single Bi adatom on clean MgO(100)
functional: transition-state theory on rev-vdW-DF2
remark: the same calculation in r2SCAN+rVV10 missed its lab check on barriers; the search for paths was incomplete; a saddle lies slightly off the traced path; the saddle is unconfirmed; assumes that the spin changes freely along the path; the prefactor is assumed, and may be tenfold off
surface-diffusion hop rate per path, lowest-barrier direction, 25 °C: 9.8e+08 s⁻¹
surface-diffusion hop rate per path, lowest-barrier direction, 100 °C: 7.1e+09 s⁻¹
surface-diffusion hop rate per path, lowest-barrier direction, 250 °C: 7.4e+10 s⁻¹
surface-diffusion hop rate per path, lowest-barrier direction, 400 °C: 2.9e+11 s⁻¹

α-Al2O3 (R-3c), C on Al's site next to Ga on Al's site, charge +2, spin 1/2, about C1 symmetry, nucleus: C with 3 O at 1.28 to 1.30 Å, part of the defect, 2.87 Å from the atom with the most spin
functional: HSE06
smallest-magnitude principal value of the ¹³C hyperfine tensor: -0.84 MHz
A(¹³C) principal value (second largest in magnitude): -0.89 MHz
principal ¹³C hyperfine coupling constant of largest magnitude: 1.49 MHz
core polarisation term of the ¹³C isotropic HFCC: -0.08 MHz

hydroxylated wurtzite ZnO(0001) surface with 5.6 OH per nm² in bridge sites, surface Zn atom (bonded to 4 O; 1.3 Å below the adsorbate-free surface's top heavy atom; one of 3 alike) beside reacted HCOOH (split into OH (on Zn) and CHO (on O and Zn)), coverage 0.92 per nm²
functional: HSE06 ΔSCF on r2SCAN+rVV10 geometries
remark: the slab has an unscreened polarization field; the slab's own field lowers the top's lines by roughly 0.2 eV against the substrate's; its calibration, in a metal, may not carry over; other products may be lower
BE(Zn 2p3/2) relative to E_vac of the surface prior to adsorption (single-line experimental calibration): 1024.57 eV

4H-SiC(000-1), with one H on each top C atom, etch step (*Si)3CH + CH3(g) → (*Si)3C• + CH4(g) (CH3• taking H), 0.98 nm² cell
functional: r2SCAN+rVV10
remark: on the hexagonally stacked one of this polytype's two terraces
theoretical band gap of the thin slab before the reaction step, including surface states: 2.93 eV
theoretical electronic band gap of the thin slab in the transition structure, with surface states included: 1.61 eV
theoretical thin-slab band gap including surface states after the reaction step and removal of any gaseous product: 1.19 eV